formula & case & theory & remark & result \\
\hline
an interstitial O2 molecule in amorphous In-Ga-Zn oxide (In:Ga:Zn = 5:1:3) & at a site beside a void where it rests at charge -1 as a superoxide ion, with O bonded to In at 2.46 Å, and O bonded to Zn at 2.09 Å, Zn at 2.16 Å, Fermi level at the conduction band minimum, against O2 gas & HSE06 & a learned potential made the glass; not checked against measurements, and a related check on crystals missed; without dispersion; one site in one model & defect formation energy E^f[X^q] for q = -1 0.49 eV; defect formation energy E^f[X^q] for q = -2 0.29 eV \\
amorphous In-Ga-Zn-O (In:Ga:Zn = 2:1:3) & In atom (bonded to 5 O; 3.54 Å from the defect) at an O vacancy holding one H (charge -1; as H on metal; the missing O was bonded to 1 In, 1 Ga and 2 Zn; nearest metals In at 1.9 Å, Ga at 1.9 Å, Zn at 2.4 Å, Zn at 2.4 Å and Zn at 3.4 Å) & r²SCAN & not checked against measurements; a learned potential made the glass; it may ionize in a larger cell; metals trap two of the electrons, and in HSE06 such forms are almost never as stable as charge +1; without the cell's charged background, about 0.2 eV higher per unit of positive charge; with the core hole its sign may differ & In 1s BE shift (initial state only) vs. mean In BE of the defect-free film -0.69 eV; change in the atom's initial-state In 1s binding energy on introducing the defect -0.01 eV \\
a-SiO2 surface at a coverage of 4.1 OH/nm² & band of the Si-O stretch of OH bonded to Si (mixed with the bend of OH bonded to Si; one mode per cell) at the reacting site after the step O-H* + Si(nPr)Cl3 → O-Si(nPr)Cl2* + HCl, supercell cross-section 1.5 nm² & rev-vdW-DF2 & not checked against measurements; one small patch, and a learned potential made the glass; the product may have lower forms & absolute IR intensity A per cell (E-field perpendicular to the surface) 40 km/mol \\
Ti at the Σ5 (310)[001] symmetric tilt grain boundary in fcc Ir & substituting for Ir 1.8 Å from the boundary plane, one solute atom per 0.94 nm² & r²SCAN & this method missed its lab check & solute binding energy relative to a substitutional site in bulk Ir, negative if bound 0.26 eV \\
amorphous In-Ga-Zn oxide (In:Ga:Zn = 1:3:2) & O atom (bonded to 2 Ga and 1 Zn; 3.99 Å from the defect) at interstitial H (charge -1; as a hydroxyl; nearest metals Zn at 2.6 Å, In at 2.6 Å, In at 2.7 Å, Ga at 3.0 Å and Ga at 3.1 Å) & LAK on r2SCAN geometries & such values missed their lab check; a learned potential made the glass; metals trap two of the electrons, and in HSE06 such forms are almost never as stable as charge +1 & ¹⁷O quadrupolar coupling constant C_Q 5.21 MHz \\
amorphous In-Ga-Zn-O (In:Ga:Zn = 1:1:4) & O atom (of a hydroxyl; neighbours Zn at 2.01 Å (which has 4 O), In at 2.19 Å (6 O), Zn at 2.28 Å (5 O); H at 0.974 Å; 0.97 Å from the defect) at an O vacancy holding two H (charge +2; as one H on metal and a hydroxyl; the missing O was bonded to 2 Ga and 1 Zn; nearest metals Ga at 1.8 Å, Zn at 1.9 Å, Ga at 2.0 Å, Ga at 3.2 Å and Ga at 3.4 Å) & r²SCAN & not checked against measurements; a learned potential made the glass; without the cell's charged background, about 0.2 eV higher per unit of positive charge; with the core hole its sign may differ & O 1s BE shift (initial state only) vs. mean O BE of the defect-free film 0.20 eV; change in the atom's initial-state O 1s binding energy on introducing the defect 1.04 eV \\
gas-phase EI fragmentation pathway BBr2I + e⁻ → BBrI + Br⁺ + 2e⁻ & - & ωB97M-V//ωB97X-D3(BJ) & not checked against measurements & thermochemical threshold at 0 K 15.92 eV \\
O interstitial in amorphous In-Ga-Zn-O (In:Ga:Zn = 3:1:1) & at a site where it rests at charge 0 as a peroxide ion, with O bonded to Zn at 1.96 Å, In at 2.22 Å, In at 2.26 Å, and O bonded to Ga at 2.03 Å, Zn at 2.05 Å, In at 2.59 Å & HSE06 & a learned potential made the glass; not checked against measurements, and a related check on crystals missed; a single hole may be bound too weakly; one site in one model; a lower form of another sort isn't counted & effective electron–electron correlation energy U -0.63 eV \\